Computed values

formula  space group  functional  result
HgLi3Na3Br8  R-3m  r²SCAN with spin–orbit coupling  spin-orbit-induced spin splitting in the valence band 0.00 meV; valence-band linear Rashba/Dresselhaus spin-splitting coefficient 0.00 eV Å; energy separation of the spin-split conduction bands 0.00 meV; conduction-band spin-splitting coefficient α 0.00 eV Å
Bi2RbCsO4  C2  r²SCAN with spin–orbit coupling  spin-orbit-induced spin splitting in the valence band 0.00 meV; energy separation of the spin-split conduction bands 24 meV
LaNaSe2  R-3m  r²SCAN with spin–orbit coupling  spin-orbit-induced spin splitting in the valence band 0.00 meV; valence-band linear Rashba/Dresselhaus spin-splitting coefficient 0.00 eV Å; energy separation of the spin-split conduction bands 0.00 meV; conduction-band spin-splitting coefficient α 0.00 eV Å
LiCa3P2H  Pnma  r²SCAN with spin–orbit coupling  spin-orbit-induced spin splitting in the valence band 0.00 meV; valence-band linear Rashba/Dresselhaus spin-splitting coefficient 0.00 eV Å; energy separation of the spin-split conduction bands 0.00 meV; conduction-band spin-splitting coefficient α 0.00 eV Å
C20H26FNO2  P1  r²SCAN with spin–orbit coupling  spin-orbit-induced spin splitting in the valence band 0.00 meV; energy separation of the spin-split conduction bands 0.00 meV
SiOCl2  P-1  r²SCAN with spin–orbit coupling  spin-orbit-induced spin splitting in the valence band 0.00 meV; valence-band linear Rashba/Dresselhaus spin-splitting coefficient 0.00 eV Å; energy separation of the spin-split conduction bands 0.00 meV; conduction-band spin-splitting coefficient α 0.00 eV Å
Tl3TeCl  C2/m  r²SCAN with spin–orbit coupling  spin-orbit-induced spin splitting in the valence band 0.00 meV; valence-band linear Rashba/Dresselhaus spin-splitting coefficient 0.00 eV Å; energy separation of the spin-split conduction bands 0.00 meV; conduction-band spin-splitting coefficient α 0.00 eV Å
YS2  C2/m  r²SCAN with spin–orbit coupling  spin-orbit-induced spin splitting in the valence band 0.00 meV; valence-band linear Rashba/Dresselhaus spin-splitting coefficient 0.00 eV Å; energy separation of the spin-split conduction bands 0.00 meV; conduction-band spin-splitting coefficient α 0.00 eV Å
Tl2Rb2Se2S  C2/m  r²SCAN with spin–orbit coupling  spin-orbit-induced spin splitting in the valence band 0.00 meV; valence-band linear Rashba/Dresselhaus spin-splitting coefficient 0.00 eV Å; energy separation of the spin-split conduction bands 0.00 meV; conduction-band spin-splitting coefficient α 0.00 eV Å
Ti2LaKO6  C2/c  r²SCAN with spin–orbit coupling  spin-orbit-induced spin splitting in the valence band 0.00 meV; valence-band linear Rashba/Dresselhaus spin-splitting coefficient 0.00 eV Å; energy separation of the spin-split conduction bands 0.00 meV; conduction-band spin-splitting coefficient α 0.00 eV Å
C8H16N2O8S2  P-1  r²SCAN with spin–orbit coupling  spin-orbit-induced spin splitting in the valence band 0.00 meV; valence-band linear Rashba/Dresselhaus spin-splitting coefficient 0.00 eV Å; energy separation of the spin-split conduction bands 0.00 meV; conduction-band spin-splitting coefficient α 0.00 eV Å
MgRbCs2I5  Immm  r²SCAN with spin–orbit coupling  spin-orbit-induced spin splitting in the valence band 0.00 meV; valence-band linear Rashba/Dresselhaus spin-splitting coefficient 0.00 eV Å; energy separation of the spin-split conduction bands 0.00 meV; conduction-band spin-splitting coefficient α 0.00 eV Å
AlZnBa2F9  Pnma  r²SCAN with spin–orbit coupling  spin-orbit-induced spin splitting in the valence band 0.00 meV; valence-band linear Rashba/Dresselhaus spin-splitting coefficient 0.00 eV Å; energy separation of the spin-split conduction bands 0.00 meV; conduction-band spin-splitting coefficient α 0.00 eV Å
In2CuNaS4  I-4  r²SCAN with spin–orbit coupling  spin-orbit-induced spin splitting in the valence band 2 meV; valence-band linear Rashba/Dresselhaus spin-splitting coefficient 0.07 eV Å; energy separation of the spin-split conduction bands 0.00 meV; conduction-band spin-splitting coefficient α 0.06 eV Å
KLiY2Cl8  P2/m  r²SCAN with spin–orbit coupling  spin-orbit-induced spin splitting in the valence band 0.00 meV; valence-band linear Rashba/Dresselhaus spin-splitting coefficient 0.00 eV Å; energy separation of the spin-split conduction bands 0.00 meV; conduction-band spin-splitting coefficient α 0.00 eV Å
Sr2BaF6  I4/mmm  r²SCAN with spin–orbit coupling  spin-orbit-induced spin splitting in the valence band 0.00 meV; valence-band linear Rashba/Dresselhaus spin-splitting coefficient 0.00 eV Å; energy separation of the spin-split conduction bands 0.00 meV; conduction-band spin-splitting coefficient α 0.00 eV Å